Computed values

Crystal; Symmetry; System; Method; Remark; Result
monoclinic hafnium(IV) oxide; P21/c, #14; +0.8% uniaxial deformation along [010]; DFT (PBE); -; "hole mass (harmonic mean over directions) 2.676 m_e; energy relative to the unstrained cell 0.599 meV/atom; uniaxial stress, positive in tension 2.065 GPa"
GaSc5N6; P-6m2; -; DFT (PBEsol); -; hole mass (harmonic mean over directions) 0.311 m_e
Ge2Sc2Te5; P-3m1; +2% uniaxial strain along [1-100]; rVV10; -; "hole mass (harmonic mean over directions) 0.676 m_e; energy relative to the unstrained cell 2.277 meV/atom; uniaxial stress, positive in tension 1.220 GPa"
orthorhombic Bi2PbZrO6; Pmm2, #25; -; DFT (PBEsol); doubtful; hole mass (harmonic mean over directions) 1.131 m_e
trigonal Ge3N4 (trigermanium tetranitride); P31c, #159; -; DFT-LDA; -; hole mass (harmonic mean over directions) 1.383 m_e
monoclinic GeSiO4; P21, #4; +3% uniaxial deformation along [100]; DFT (PBE); doubtful; hole mass (harmonic mean over directions) 2.857 m_e
trigonal Zn6Te5S; P31m, #157; -; DFT (PBEsol); -; hole mass (harmonic mean over directions) 0.238 m_e
GaB2N3; Fmm2; -; r2SCAN+rVV10; -; hole mass (harmonic mean over directions) 1.094 m_e
LaScB2O6; R-3; +1.5% uniaxial strain along [11-20]; DFT-LDA; doubtful; hole mass (harmonic mean over directions) 1.794 m_e
SnPbO3; Amm2; -3.6% biaxial strain in the (001) plane; AM05; -; "hole mass (harmonic mean over directions) 0.787 m_e; energy relative to the unstrained cell 31.20 meV/atom; mean in-plane stress, positive in tension -10.29 GPa"
cubic ZrO2; Fm-3m; -; DFT-LDA; -; hole mass (harmonic mean over directions) 0.709 m_e
LiYF2I2; R3m; -; PBE+rVV10L; -; hole mass (harmonic mean over directions) 0.765 m_e